Crystal	Symmetry	Method	Remark	Result
cubic YPt7	Fm-3m	r2SCAN meta-GGA	-	mean Bader basin volume (Y) 11.7 Å³; mean Bader basin volume (Pt) 16.9 Å³
monoclinic Tl3NdEr2S6	C2/m	r2SCAN+rVV10	-	volume 26 Å³ per atom
monoclinic Na2CuBe2O4	C2/m	r2SCAN meta-GGA	-	mean electron mass 27.00 electron masses
orthorhombic Ca3IrIn	Fmmm	r2SCAN meta-GGA	metallic, and in good metals electrons carry most of the heat	bulk over shear modulus 3.11; longitudinal sound speed 3.48 km/s; transverse sound speed 1.65 km/s; mean sound speed 1.86 km/s; Debye temperature 185 K; minimum lattice thermal conductivity 0.42 W/(m K)
monoclinic Cu2MgV2O8	P2_1/c	HSE06 hybrid DFT	-	computed least direct gap 3.43 eV
orthorhombic Hf2FeSi	Cmcm	r2SCAN meta-GGA	-	net moment 0.2 μB per atom
orthorhombic Ag14GaSn	Amm2	r2SCAN meta-GGA	-	electrons per atom (filled shells, Sn 5s) 1.6; band centre from the Fermi level (filled shells, Sn 5s) -7.53 eV; electrons per atom (filled shells, Sn 5p) 3.0; band centre from the Fermi level (filled shells, Sn 5p) -3.74 eV
monoclinic Ca8Pt2Si	Cm	r2SCAN meta-GGA	-	nearest neighbours (Ca–Pt) 2.91 Å; nearest neighbours (Ca–Si) 3.11 Å